We ran r2SCAN-D4/SMD//B3LYP-D4 with no outer waters on the aqueous conversion of [WOCl(OH)3(H2O)]⁻ (distorted octahedral, doublet) to [WOCl(OH)3]⁻ (trigonal bipyramidal, doublet) (balanced by liquid water) (remark: not checked against measurements) and found that its standard Gibbs free energy change at 25 °C is -9.6 kJ/mol.

When the aqueous conversion of [Ce(C4H4O6)(OH)(H2O)5] (distorted pentagonal bipyramidal, doublet, ligand bound by 1 carboxyl O, protonated at alcohol O ×2) to [Ce(C4H4O6)(OH)(H2O)3] (pentagonal bipyramidal, doublet, ligand bound by 1 alcohol OH and 2 carboxyl O, protonated at alcohol O and coordinated alcohol O) (balanced by liquid water; ligand, in any protonation state: L-tartrate) is calculated with PBE0-D3(BJ)/SMD//B3LYP-D4 with no outer waters (remark: not checked against measurements), the standard Gibbs free energy change at 25 °C is -4.2 kJ/mol.

When the aqueous conversion of [La(C6H5O7)(OH)(H2O)5]⁻ (square antiprismatic, singlet, ligand bound by 2 carboxyl O, protonated at alcohol O) to [La(C6H5O7)(OH)(H2O)3]⁻ (pentagonal bipyramidal, singlet, ligand bound by 1 alcohol OH and 2 carboxyl O, protonated at coordinated alcohol O) (balanced by liquid water; ligand, in any protonation state: citrate) is calculated with r2SCAN-D4/SMD//B3LYP-D4 with no outer waters (remark: not checked against measurements), the standard Gibbs free energy change at 25 °C is -13.6 kJ/mol.

We ran ωB97M-V/SMD//B3LYP-D4 with no outer waters on the aqueous conversion of [Ce(C3H2O4)2(H2O)4] (square antiprismatic, singlet, ligand bound by 4 carboxyl O) to [Ce(C3H2O4)2(H2O)5] (tricapped trigonal prismatic, singlet, ligand bound by 4 carboxyl O) (balanced by liquid water; ligand, in any protonation state: malonate) (remark: not checked against measurements) and found that its standard Gibbs free energy change at 25 °C is 14.8 kJ/mol.

When the aqueous conversion of [Ge(C6H4O2)2(OH)(H2O)]⁻ (octahedral, singlet, ligand bound by 4 phenolic O) to [Ge(C6H4O2)2(OH)]⁻ (trigonal bipyramidal, singlet, ligand bound by 4 phenolic O) (balanced by liquid water; ligand, in any protonation state: catecholate) is calculated with LC-ωPBE-D3(BJ)/SMD//B3LYP-D4 with no outer waters (remark: not checked against measurements), the standard Gibbs free energy change at 25 °C is -27.2 kJ/mol.

When the aqueous conversion of [Zn(C3H4N2)2(OH)(H2O)]⁺ (distorted tetrahedral, singlet, ligand bound by 2 ring N, protonated at ring N ×2) to [Zn(C3H4N2)2(OH)(H2O)2]⁺ (trigonal bipyramidal, singlet, ligand bound by 2 ring N, protonated at ring N ×2) (balanced by liquid water; ligand, in any protonation state: imidazole) is calculated with LC-ωPBE-D3(BJ)/SMD//B3LYP-D4 with no outer waters (remark: not checked against measurements), the standard Gibbs free energy change at 25 °C is 18.4 kJ/mol.

When the aqueous conversion of [La(C2H3O2)2(H2O)5]⁺ (distorted capped square antiprismatic, singlet, ligand bound by 4 carboxyl O) to [La(C2H3O2)2(H2O)6]⁺ (capped square antiprismatic, singlet, ligand bound by 3 carboxyl O) (balanced by liquid water; ligand, in any protonation state: acetate) is calculated with PBE0-D3(BJ)/SMD//B3LYP-D4 with no outer waters (remark: not checked against measurements), the standard Gibbs free energy change at 25 °C is 5.4 kJ/mol.

When the aqueous conversion of [Cr(C10H12N2O8)]⁻ (distorted octahedral, quartet, ligand bound by 2 amine N and 4 carboxyl O) to [Cr(C10H12N2O8)(H2O)]⁻ (octahedral, quartet, ligand bound by 2 amine N and 3 carboxyl O) (balanced by liquid water; ligand, in any protonation state: ethylenediaminetetraacetate) is calculated with LC-ωPBE-D3(BJ)/SMD//B3LYP-D4 with no outer waters (remark: not checked against measurements), the standard Gibbs free energy change at 25 °C is 27.5 kJ/mol.

We ran PBE0-D3(BJ)/SMD//B3LYP-D4 with no outer waters on the aqueous conversion of [CeF3(OH)(H2O)2]⁻ (roughly octahedral, doublet) to [CeF3(OH)]⁻ (tetrahedral, doublet) (balanced by liquid water) (remark: not checked against measurements) and found that its standard Gibbs free energy change at 25 °C is -9.4 kJ/mol.

When the aqueous conversion of [Fe(NH3)3(OH)(H2O)2]²⁺ (octahedral, sextet) to [Fe(NH3)3(OH)(H2O)2]²⁺ (octahedral, doublet) is calculated with ωB97M-V/SMD//B3LYP-D4 with 12 explicit outer waters and a learned potential's vibrations (remark: not checked against measurements; unsure by about 10 kJ/mol), the standard Gibbs free energy change at 25 °C is 29.0 kJ/mol.